Computed values

According to hybrid DFT (HSE06), cubic zirconium sulfide (ZrS) (F-43m, no. 216) has an electronic DOS in a window of about ±0.2 eV centered on the Fermi energy of 0.894 states/eV per atom, a mean Fermi speed of 4.232 10⁵ m/s and an energy relative to the P4/nmm phase of 586.0 meV/atom.
According to hybrid DFT (HSE06), tetragonal Y-Hf-Al compound YHf2Al4 (I4/mmm, no. 139) (biaxial ε∥ = +0.8%, (001) plane) has an electronic DOS in a window of about ±0.2 eV centered on the Fermi energy of 0.529 states/eV per atom.
According to hybrid DFT (HSE06), WSb4 (C2/c) has an electronic DOS in a window of about ±0.2 eV centered on the Fermi energy of 0.161 states/eV per atom.
According to DFT (r2SCAN), rhombohedral iron cobalt silicide (Fe2Co2Si) (R-3m, no. 166) has an electronic DOS in a window of about ±0.2 eV centered on the Fermi energy of 0.466 states/eV per atom, a spin polarization near the Fermi level of -27.26 %, a modulus of rigidity (Hill average) of 107.2 GPa, a Young's modulus (Voigt–Reuss–Hill average) of 273.5 GPa, an elastic stiffness c11 of 388.6 GPa and an elastic stiffness c12 of 132.1 GPa.
According to DFT-LDA, orthorhombic Ti-Sn compound Ti3Sn (Cmcm, no. 63) (-4.5% (001) biaxial strain, out-of-plane dimension fixed) has an electronic DOS in a window of about ±0.2 eV centered on the Fermi energy of 0.899 states/eV per atom.
At the DFT (PBEsol) level, tetragonal Ti-W compound Ti4W5 (I4/mmm, no. 139) shows an electronic DOS in a window of about ±0.2 eV centered on the Fermi energy of 1.261 states/eV per atom, a modulus of rigidity (Hill average) of 61.34 GPa, a Young's modulus (Voigt–Reuss–Hill average) of 167.4 GPa, an elastic stiffness c11 of 295.9 GPa, an elastic stiffness c12 of 156.1 GPa and an elastic stiffness c13 of 158.7 GPa.
At the BLYP level, monoclinic Hf-Mo compound Hf2Mo (C2/m, no. 12) (fixed Ti2Mo cell) shows an electronic DOS in a window of about ±0.2 eV centered on the Fermi energy of 0.842 states/eV per atom.
At the DFT-LDA level, hexagonal gadolinium titanium oxide (GdTiO3) (P6_3/mmc, no. 194) shows an electronic DOS in a window of about ±0.2 eV centered on the Fermi energy of 0.852 states/eV per atom, a spin polarization near the Fermi level of -58.75 % and a highest spin moment of any atom of 6.789 Bohr magnetons.
According to MS-B86bl, tetragonal Mo-Au compound MoAu3 (I4/mmm, no. 139) has an electronic DOS in a window of about ±0.2 eV centered on the Fermi energy of 0.706 states/eV per atom, a mean Fermi speed of 3.107 10⁵ m/s, a spin polarization near the Fermi level of 25.16 % and a highest spin moment of any atom of 1.114 Bohr magnetons.
At the DFT (PBEsol) level, monoclinic Cr2TiTe2Se2 (Cm, no. 8) (-1.5% strain along the [100] axis, no transverse cell relaxation) shows an electronic DOS in a window of about ±0.2 eV centered on the Fermi energy of 0.615 states/eV per atom, a spin polarization near the Fermi level of 35.20 %, a highest spin moment of any atom of 3.134 Bohr magnetons, a strain energy of 1.645 meV/atom and a σ_uniaxial (tensile > 0) of -1.644 GPa.
According to AM05, orthorhombic SiZr2N (Immm, no. 71) has an electronic DOS in a window of about ±0.2 eV centered on the Fermi energy of 0.557 states/eV per atom and a mean Fermi speed of 3.544 10⁵ m/s.
According to DFT (PBEsol), cubic thallium tungsten bromide (Tl2WBr6) (Fm-3m, no. 225) has an electronic DOS in a window of about ±0.2 eV centered on the Fermi energy of 0.987 states/eV per atom, a modulus of rigidity (Hill average) of 9.01 GPa, a Young's modulus (Voigt–Reuss–Hill average) of 23.70 GPa, an elastic stiffness c11 of 28.96 GPa, an elastic stiffness c12 of 17.64 GPa and an elastic stiffness c44 of 12.30 GPa.
At the DFT (r2SCAN) level, hexagonal Sc-Co-Al compound Sc3Co2Al4 (P-6, no. 174) (FM ordering) shows an electronic DOS in a window of about ±0.2 eV centered on the Fermi energy of 0.463 states/eV per atom, a spin polarization near the Fermi level of -6.93 % and a highest spin moment of any atom of 0.709 Bohr magnetons.
At the DFT (r2SCAN) level, tetragonal Ge2CdBi2 (I4/mmm, no. 139) (fixed Sn2CdBi2 cell) shows an electronic DOS in a window of about ±0.2 eV centered on the Fermi energy of 0.539 states/eV per atom.
According to WC, monoclinic Ag-Cu compound Ag8Cu (C2/m, no. 12) has an electronic DOS in a window of about ±0.2 eV centered on the Fermi energy of 0.239 states/eV per atom.
According to WC, hexagonal Eu (P6_3/mmc, no. 194) has an electronic DOS in a window of about ±0.2 eV centered on the Fermi energy of 1.515 states/eV per atom, a mean Fermi speed of 2.976 10⁵ m/s, a spin polarization near the Fermi level of 26.64 % and a highest spin moment of any atom of 6.847 Bohr magnetons. Experiment gives Eu (phase not stated) an ordered moment of 5.9 μB (for Eu, 4.2 K, neutron diffraction).
According to DFT (PBEsol), tetragonal Ru-Cu-Al compound RuCuAl4 (P4/mmm, no. 123) has an electronic DOS in a window of about ±0.2 eV centered on the Fermi energy of 0.460 states/eV per atom.
At the optPBE-vdW level, monoclinic Ag-Al compound Ag3Al5 (Cm, no. 8) (+2% (001) biaxial strain, out-of-plane dimension fixed) shows an electronic DOS in a window of about ±0.2 eV centered on the Fermi energy of 0.294 states/eV per atom.
According to DFT (PBEsol), Y2FeC (Immm) has an electronic DOS in a window of about ±0.2 eV centered on the Fermi energy of 0.806 states/eV per atom, a mean Fermi speed of 2.938 10⁵ m/s, a spin polarization near the Fermi level of 6.51 % and a highest spin moment of any atom of 0.862 Bohr magnetons.
According to BLYP, PdPtB (P2/m) (+2.25% biaxial strain in the (001) plane, other dimensions held) has an electronic DOS in a window of about ±0.2 eV centered on the Fermi energy of 0.295 states/eV per atom.
According to DFT (r2SCAN), tetragonal Nb-Co-Al compound NbCo4Al3 (I4/mmm, no. 139) (biaxial ε∥ = +2%, (001) plane) has an electronic DOS in a window of about ±0.2 eV centered on the Fermi energy of 0.341 states/eV per atom, a spin polarization near the Fermi level of 44.81 %, a highest spin moment of any atom of 0.776 Bohr magnetons and an average in-plane stress (σxx + σyy)/2 (tensile > 0) of 6.386 GPa.
According to SCAN+rVV10, cubic rubidium sodium samarium chloride (Rb2NaSmCl6) (Fm-3m, no. 225) (fixed Cs2NaSmCl6 cell) has an electronic DOS in a window of about ±0.2 eV centered on the Fermi energy of 0.900 states/eV per atom, a spin polarization near the Fermi level of 100 % and a highest spin moment of any atom of 5.065 Bohr magnetons.
At the DFT (r2SCAN) level, rock-salt VN (Fm-3m, no. 225) (at 4 GPa) shows an electronic DOS in a window of about ±0.2 eV centered on the Fermi energy of 0.794 states/eV per atom and a mean Fermi speed of 4.524 10⁵ m/s.
At the DFT (PBEsol) level, TaMoCo4Al2 (P4/mmm) (-1.5% biaxial strain in the (001) plane) shows an electronic DOS in a window of about ±0.2 eV centered on the Fermi energy of 0.730 states/eV per atom, a spin polarization near the Fermi level of -18.62 %, a highest spin moment of any atom of 0.929 Bohr magnetons, a strain energy of 3.315 meV/atom and an average in-plane stress (σxx + σyy)/2 (tensile > 0) of -2.071 GPa.
At the hybrid DFT (HSE06) level, ZrAgAl (P-62m) (on the lattice of ZrPtAl) shows an electronic DOS in a window of about ±0.2 eV centered on the Fermi energy of 0.452 states/eV per atom.
According to DFT (PBEsol), tetragonal sodium iron antimonide (NaFe2Sb2) (I4/mmm, no. 139) has an electronic DOS in a window of about ±0.2 eV centered on the Fermi energy of 0.495 states/eV per atom, a spin polarization near the Fermi level of 4.20 %, an elastic stiffness c11 of 64.80 GPa, an elastic stiffness c12 of 70.95 GPa, an elastic stiffness c13 of 29.88 GPa and an elastic stiffness c33 of 66.70 GPa.
According to AM05, rhombohedral hafnium aluminum nitride (Hf2AlN) (R3m, no. 160) (fixed Hf2InN cell) has an electronic DOS in a window of about ±0.2 eV centered on the Fermi energy of 0.377 states/eV per atom and a mean Fermi speed of 4.785 10⁵ m/s.
According to DFT (r2SCAN), TiN (P-6m2) (on the lattice of MoN) has an electronic DOS in a window of about ±0.2 eV centered on the Fermi energy of 0.241 states/eV per atom, a mean Fermi speed of 3.548 10⁵ m/s, a spin polarization near the Fermi level of 0.74 %, a modulus of rigidity (Hill average) of 166.6 GPa, a Young's modulus (Voigt–Reuss–Hill average) of 404.4 GPa and an elastic stiffness c11 of 523.8 GPa. Measurements on unstrained TiN (Fm-3m) find a Young's modulus of 440 GPa. Measurements on unstrained TiN (cubic, Fm-3m) find a shear modulus of 192 GPa.
At the HSEsol level, orthorhombic Pd-Ag compound Pd4Ag5 (Immm, no. 71) (fixed Pd4Cu5 cell) shows an electronic DOS in a window of about ±0.2 eV centered on the Fermi energy of 0.204 states/eV per atom.
According to DFT (r2SCAN), ScTi3P2 (I4mm) has an electronic DOS in a window of about ±0.2 eV centered on the Fermi energy of 0.745 states/eV per atom, a modulus of rigidity (Hill average) of 84.04 GPa, a Young's modulus (Voigt–Reuss–Hill average) of 209.4 GPa, an elastic stiffness c11 of 207.7 GPa, an elastic stiffness c12 of 109.1 GPa and an elastic stiffness c13 of 78.74 GPa.
At the DFT (PBEsol) level, hexagonal Co-Al compound CoAl3 (P6_3/mmc, no. 194) (+1.5% uniaxial deformation along [0001]) shows an electronic DOS in a window of about ±0.2 eV centered on the Fermi energy of 0.215 states/eV per atom, a strain energy of 2.695 meV/atom and a σ_uniaxial (tensile > 0) of 4.078 GPa.
At the DFT (r2SCAN) level, Np (P4/nmm) (+3.6% biaxial strain in the (001) plane, other dimensions held) shows an electronic DOS in a window of about ±0.2 eV centered on the Fermi energy of 2.445 states/eV per atom, a mean Fermi speed of 1.856 10⁵ m/s, a strain energy of 84.52 meV/atom and an average in-plane stress (σxx + σyy)/2 (tensile > 0) of 18.24 GPa.